compound, symmetry, system, functional, result
In2Ga5N7, I-4m2, "(001) biaxial strain, ε∥ = +1.6%, ε⊥ = 0", PBEsol, average nearest-neighbor distance ⟨dNN⟩ 2.006 Å; shortest Ga nearest-neighbour distance 1.979 Å; longest Ga bond length in the first coordination shell 1.987 Å
AlNi, P4/mmm, constrained to the AlCu lattice, PBEsol, average nearest-neighbor distance ⟨dNN⟩ 2.573 Å; avg. NN distance at the Ni site (14 neighbors) 2.741 Å
NdInOS, P4/nmm, constrained to the NdNaOS lattice, PBEsol, average nearest-neighbor distance ⟨dNN⟩ 2.600 Å; avg. NN distance at the In site (8 neighbors) 2.924 Å
NbTa3O8, Immm, constrained to the NbV3O8 lattice, PBEsol, average nearest-neighbor distance ⟨dNN⟩ 1.907 Å; avg. NN distance at the Ta site (6 neighbors) 1.948 Å
SiCO4, C222_1, "-3.6% strain along the [001] axis, no transverse cell relaxation", PBEsol, average nearest-neighbor distance ⟨dNN⟩ 1.424 Å; shortest Si nearest-neighbour distance 1.627 Å; longest Si bond length in the first coordination shell 1.638 Å
RbAu3Se2, P-3m1, "+3.6% biaxial strain in the (0001) plane, other dimensions held", PBEsol, average nearest-neighbor distance ⟨dNN⟩ 2.664 Å; shortest Se nearest-neighbour distance 2.449 Å; longest Se bond length in the first coordination shell 2.449 Å
RbLiNb2O6, R32, constrained to the KLiNb2O6 lattice, PBEsol, average nearest-neighbor distance ⟨dNN⟩ 2.072 Å; avg. NN distance at the Rb site (12 neighbors) 2.780 Å
TiRu, Pm-3m, on the lattice of ScRu, PBE, average nearest-neighbor distance ⟨dNN⟩ 2.780 Å; avg. NN distance at the Ti site (8 neighbors) 2.780 Å
Fe3Rh3AsP2, Pm, constrained to the Fe3Co3AsP2 lattice, PBE, average nearest-neighbor distance ⟨dNN⟩ 2.224 Å; mean first-shell distance at the Rh site 2.581 Å
IrPdNi2Si2Ge2, Pm, "(001) biaxial strain, ε∥ = +1.5%, ε⊥ = 0", PBEsol, average nearest-neighbor distance ⟨dNN⟩ 2.366 Å; shortest Si nearest-neighbour distance 2.306 Å; longest Si bond length in the first coordination shell 2.809 Å
Ba2ZrTiO6, P4mm, "+2% uniaxial strain along [100], other dimensions held", LDA, average nearest-neighbor distance ⟨dNN⟩ 2.125 Å; shortest Ti nearest-neighbour distance 1.798 Å; longest Ti bond length in the first coordination shell 1.972 Å
LiLaPCl, R3m, constrained to the LiDyPCl lattice, PBE+D3(BJ), average nearest-neighbor distance ⟨dNN⟩ 2.659 Å; avg. NN distance at the La site (6 neighbors) 2.861 Å
SnPbSe2, -, 2D slab, PBE, average nearest-neighbor distance ⟨dNN⟩ 2.770 Å; vertical distance between the top and bottom atoms 2.795 Å; a 4.344 Å; lattice parameter b 4.417 Å; avg. NN distance at the Pb site (3 neighbors) 2.947 Å
Ni3Al4, C2/m, "+2% strain along the [010] axis, no transverse cell relaxation", PBEsol, average nearest-neighbor distance ⟨dNN⟩ 2.404 Å; shortest Ni nearest-neighbour distance 2.383 Å; longest Ni bond length in the first coordination shell 2.517 Å
ZrOHCl, Pmm2, "(001) biaxial strain, ε∥ = +1.6%, ε⊥ = 0", PBE, average nearest-neighbor distance ⟨dNN⟩ 1.718 Å
CsAgO, Cmcm, on the lattice of CsAuO, PBEsol, average nearest-neighbor distance ⟨dNN⟩ 2.340 Å; avg. NN distance at the Ag site (2 neighbors) 2.027 Å
CsTiICl2, P4/mmm, "-2.25% uniaxial strain along [100], other dimensions held", PBEsol, average nearest-neighbor distance ⟨dNN⟩ 2.776 Å; shortest Ti nearest-neighbour distance 2.478 Å; longest Ti bond length in the first coordination shell 2.843 Å
cubic SrTiO3, Pm-3m, "+2% biaxial strain in the (001) plane, other dimensions held", LDA, average nearest-neighbor distance ⟨dNN⟩ 2.112 Å; shortest O nearest-neighbour distance 1.931 Å; longest O bond length in the first coordination shell 1.969 Å
La2YLuO6, Pm, "-3% uniaxial strain along [001], other dimensions held", PBE, average nearest-neighbor distance ⟨dNN⟩ 2.264 Å; shortest La nearest-neighbour distance 2.315 Å; longest La bond length in the first coordination shell 2.693 Å
Mg3Zn2O5, R-3m, +1.12% shear strain between [1-100] and [11-20], PBEsol, average nearest-neighbor distance ⟨dNN⟩ 2.107 Å; shortest Mg nearest-neighbour distance 2.093 Å; longest Mg bond length in the first coordination shell 2.123 Å
Hg3S2Se, P31m, constrained to the Cd3S2Se lattice, PBEsol, average nearest-neighbor distance ⟨dNN⟩ 2.541 Å; avg. NN distance at the Hg site (4 neighbors) 2.564 Å
ScTlS2, P6_3/mmc, "(10-10) biaxial strain, ε∥ = +2%, ε⊥ = 0", r²SCAN, average nearest-neighbor distance ⟨dNN⟩ 2.769 Å; shortest Tl nearest-neighbour distance 3.248 Å; longest Tl bond length in the first coordination shell 3.264 Å
SiO2 (silica), Fddd, "(001) biaxial strain, ε∥ = +1%, ε⊥ = 0", PBEsol, average nearest-neighbor distance ⟨dNN⟩ 1.623 Å; shortest Si nearest-neighbour distance 1.619 Å; longest Si bond length in the first coordination shell 1.631 Å
Hf3TaSi8, C222, constrained to the Ti3TaSi8 lattice, r²SCAN, average nearest-neighbor distance ⟨dNN⟩ 2.517 Å; avg. NN distance at the Hf site (10 neighbors) 2.687 Å